Calculated properties

The band of the rock of CH3 bonded to C (mixed with the C-O stretch of O bonded to Al and C; the 2nd highest in wavenumber of 3 such; one mode per cell) at the reacting site after the step O-SiMe3* + AlMe2(OiPr) → O-AlMe(OiPr)* + SiMe4 (earlier: SiMe3(NMe2) binds at O-H and loses NMe2 as HNMe2) on α-cristobalite SiO2(101) with 4.9 single silanols per nm² (1.6 nm² cell) was studied in DFT (PBEsol) (remark: not checked against measurements; the product may have lower forms; rough, from few k-points), where its sum of the two in-plane components of the infrared intensity per cell equals 20 km/mol.
Within DFT (PBEsol), the band of the bend of OH bonded to Ga and In (the 3rd highest in wavenumber of 3 such; 2 modes per cell) at the reacting site before the step O-H* + AlMe3 → O-AlMe2* + CH4 on amorphous InGaZnO₄ surface with 6.9 OH groups per nm² (cell area 1.2 nm²) (remark: not checked against measurements; one small patch, and a learned potential made the glass) is found to have an infrared intensity I_⊥ (per cell, field perpendicular to the surface plane) of 9.6 km/mol.
Within r2SCAN+rVV10, the band of the Ge-H stretch of GeH bonded to two Ge and two Si (one mode per cell) at the reacting site after the step GeH3* → GeH* + H2(g) (at two bonded surface atoms (Ge-GeH3 and Ge-H)) on otherwise H-covered Si(110) (1.3 nm² cell) (remark: not checked against measurements; the product may have lower forms) is found to have an infrared intensity I_⊥ (per cell, field perpendicular to the surface plane) of 5.6 km/mol.
Within DFT (PBEsol), the band of the Hf-N stretch of N bonded to two C and Hf (mixed with the torsion of CH3 bonded to N; one mode per cell) at the reacting site after the step N-H* + Hf(NMe2)4 → N-Hf(NMe2)3* + HNMe2 on a-Si₃N₄ surface model with NH₂ and NH terminations (areal densities of 4.3 and 4.3 nm⁻², respectively) (cell area 1.2 nm²) (remark: not checked against measurements; one small patch, and a learned potential made the glass; the product may have lower forms; less sure, as it couples to atoms that were held) is found to have an infrared intensity I_⊥ (per cell, field perpendicular to the surface plane) of 4.5 km/mol.
Within r2SCAN+rVV10, the band of the up-and-down vibration of H bonded to three Mo (mixed with the in-plane vibration of H bonded to three Mo; one mode per cell) at the reacting site after the step N2H4 → NHNH2* + H* (N2H4 dissociates at a bond to H) on adsorbate-free Mo(110) (cell area 1.1 nm²) (remark: not checked against measurements; the product may have lower forms) is found to have an infrared intensity I_⊥ (per cell, field perpendicular to the surface plane) of 0.7 km/mol.
The band of the bend of OH bonded to Hf and two Zr (the lower in wavenumber of 2 such; one mode per cell) at the reacting site before the step O-H* + O-HfCl3* → (O)2HfCl2* + HCl (earlier: HfCl4 binds at O-H and loses Cl as HCl) on hydroxylated monoclinic ZrO2(-111), with 4.5 bridging OH per nm² (1.3 nm² cell) was studied in DFT (PBEsol) (remark: not checked against measurements; rough, from few k-points), where its sum of the two in-plane components of the infrared intensity per cell equals 190 km/mol.
Within DFT (PBEsol), the band of the Al-O stretch of OH bonded to two Al (mixed with the antisymmetric Si-C stretch of CH3 bonded to Si; 2 modes per cell) at the reacting site before the step O-H* + O-SiMe2(NMe2)* → (O)2SiMe2* + HNMe2 (earlier: SiMe2(NMe2)2 binds at O-H and loses NMe2 as HNMe2) on OH-terminated α-Al₂O₃(0001) with 15.3 bridging OH nm⁻² (cell area 1.4 nm²) (remark: not checked against measurements; rough, from few k-points) is found to have a sum of the two in-plane components of the infrared intensity per cell of 78 km/mol.
Within rev-vdW-DF2, the band of the scissor of CH2 bonded to C and two Ru (mixed with the antisymmetric deformation of CH3 bonded to C; one mode per cell) at the reacting site after the step ZnEt2 → ZnEt* + Et* on Ru(0001) with 0.25 ML of O in hcp hollows, (2×2) (cell area 1.0 nm²) (remark: not checked against measurements; the product may have lower forms) is found to have an infrared intensity I_⊥ (per cell, field perpendicular to the surface plane) of 2.0 km/mol.